Calculated properties

Sn2AlNaO6 in #146 was studied in MACE-MPA-0 (machine-learned potential), where its cell volume per atom equals 11.6 Å³/atom.
Ca2Co2Ge2C in C2/m was studied in r²SCAN, where its cell volume per atom equals 16.4 Å³/atom.
Within PBEsol, NbZrC2 in #160 is found to have a cell volume per atom of 12.1 Å³/atom.
Within PBEsol, CdBeSe2 in #115 is found to have a cell volume per atom of 22.0 Å³/atom.
Bi4Pb2CdBe in #82 was studied in PET-OMat-S (machine-learned potential), where its cell volume per atom equals 37.0 Å³/atom.
Within r²SCAN, Sn3Zn3Sb5P in #8 is found to have a cell volume per atom of 29.8 Å³/atom.
Within MACE-MPA-0+D3(BJ) (machine-learned potential), ScSrBaSbO6 in #8 is found to have a cell volume per atom of 13.6 Å³/atom.
Ni2TaSi2 in #139 was studied in HSE06, where its cell volume per atom equals 12.6 Å³/atom.